DFT results

hybrid DFT (HSE06) predicts that Zn on Ga's site in InGaZnO4 in P2/m (Ga and Zn ordered in rows, charge 0, spin 1/2, about Cs symmetry, nucleus: Zn with 5 O at 1.96 to 2.17 Å, 2.07 Å from the atom with the most spin, mean of 2 alike) (remark: the isotropic part lacks core polarization) has a smallest-magnitude principal value of the ⁶⁷Zn hyperfine tensor of -10.4 MHz, a ⁶⁷Zn HFC tensor eigenvalue of intermediate magnitude of -11.1 MHz and a ⁶⁷Zn HFC tensor eigenvalue of greatest magnitude of -12.5 MHz. transition-state theory on r²SCAN+rVV10 gives the reaction MoO2Cl2 → MoOCl2* + O* on Ru(0001), with a quarter layer of O in hcp hollows (2×2) (1.01 nm² cell, gas at 10 Pa) (remark: this method missed its lab check on sticking probabilities; a higher saddle may lie on the way; with estimated vibrations) a log10 A (s⁻¹), reaction from the adsorbed state, 250 °C of 13.5 and a decadic logarithm of the rate coefficient in s⁻¹ for reaction out of the adsorbed state at 250 °C of 6.7. ωB97M-V//ωB97X-D3(BJ) gives the gas-phase dissociation TeMe(CF3)⁻ → Te(CF3) + CH3⁻ (remark: not checked against measurements) a D(0 K) of 2.71 eV. B2GP-PLYP-D3(BJ)//ωB97X-D3(BJ) gives the La⁻ + O channel of DEA to gaseous LaO (remark: not checked against measurements; an atom's spin-orbit lowering may be too small) a thermodynamic energy threshold E_thr at 0 K of 7.56 eV. r²SCAN+rVV10//rev-vdW-DF2 gives the reaction Rh(acac)3(g) + 3/2 SiH4(g) → Rh(s) + 3/2 SiH3OC(CH3)(CHC(CH3)(O))(g) + 3/2 Hacac(g) (Hacac: acetylacetone (enol), acac: acetylacetonate) (remark: this method missed its lab check, putting depositions too far uphill) a ZPE-uncorrected reaction energy (electronic energies only) of -0.86 eV, a reaction free energy at 200 °C with each gas at 1 bar of -1.53 eV, a reaction free energy at 300 °C with each gas at 1 bar of -1.68 eV and a reaction free energy at 400 °C with each gas at 1 bar of -1.83 eV. rev-vdW-DF2 predicts that SiH2OH adsorbed on the Si-terminated (10-11) surface of hexagonal MoSi2 (remark: this method missed its lab check; the surface itself rearranges; some starts fell apart, so it may be short-lived) has a formation energy relative to H2O(g), SiH4(g) and H2(g) of -1.87 eV. DFT (r2SCAN) predicts that silicon(IV) oxide in No. 152 (α-quartz structure, (01-11)[-12-1-3] shear, all other stress components relaxed) (remark: the indices depend on the axes' setting, which may be turned 180° about c from the usual one) has a ΔV/V0 at shear strain γ = 1.4% of 0.1 %, a ΔV/V0 at shear strain γ = 3.5% of 0.2 %, a ΔV/V0 at shear strain γ = 7% of 0.4 %, a ΔV/V0 at shear strain γ = 10.5% of 0.5 %, a ΔV/V0 at shear strain γ = 14% of 0.3 % and a ΔV/V0 at shear strain γ = 17.5% of -0.5 %. DFT (PBEsol) predicts that rutile TiO2 with 2 N for O and 1 O vacancy in 8 formula units (lowest arrangement found, stress-free, space group Imm2) (remark: not checked against measurements) has a minimum Γ-point optical phonon wavenumber (23-atom cell, without LO/TO splitting) of 67 cm⁻¹ and a max. optical phonon freq. at Γ (23-atom cell, no NAC) of 845 cm⁻¹.